Calculated properties

When CsGaSi3P4 [P2_1/m] is calculated with vdW-DF-cx, the density is 2.98 g/cm³ and the energy above competing phases is 4 meV/atom.
We ran r²SCAN+rVV10 on Ba7Cd2Te8 [R-3m] and found that its formation energy is -1.74 eV/atom.
We ran r2SCAN on the (10-11) surface of Ta4MnAl7 [R-3m] and found that its surface energy is 1.97 J/m2.
When LiSrAs [P6_3/mmc] is calculated with r2SCAN, the shear modulus is 37 GPa and the Young's modulus is 85 GPa.
When ordered Mg2.5Zn10.5GaSe14 [Cm] is calculated with r²SCANh, the formation energy is -0.95 eV/atom.
We ran r2SCAN on Sc2FeCo5Si2 [P4/mbm] (elements: metals) and found that its energy of the cheapest swap of two unlike atoms is 0.89 eV.
We ran HSE06 on B25C6N25 [Pm] and found that its formation energy is -1.16 eV/atom.
We ran r²SCAN+rVV10 on the (211) surface of GeS2 [I213] and found that its surface energy is 0.32 J/m2.
When Cr2W10N13 [P4/mbm] is calculated with r2SCAN, the volume is 11.0 Å³/atom.
When the (01-15) surface of CaHf2N2 [R-3m] is calculated with r2SCAN, the surface energy is 1.24 J/m2.
We ran r²SCAN+U+V on RbTl3Cr2V2Cl12 [Pm] (element: Cr) and found that its mean U by linear response in r2SCAN is 5.35 eV and its mean V to the ligands by linear response in r2SCAN is 0.13 eV.
When Ir3Si5 [P2_1/c] is calculated with r2SCAN, the density is 10.07 g/cm³, the energy above competing phases is -48 meV/atom and the cohesive energy is 6.25 eV/atom. Experimentally, it has a density of 10.17 g/cm³ (monoclinic).
When Sc4TiN5 [I4/mmm] is calculated with r2SCAN, the net magnetic moment is 0.00 μB/atom.
When a neutral O vacancy in Mn2Sc3AlO8 [P213] is calculated with r²SCAN+U, the change of the net moment by a vacancy is 0.00 μB.
We ran r2SCAN on LuYBi2 [R-3m] and found that its volume is 30.8 Å³/atom.
When PbPt4Te3 [Pm] is calculated with r²SCAN-L, the density is 11.70 g/cm³ and the states at Fermi level is 0.50 per eV per atom.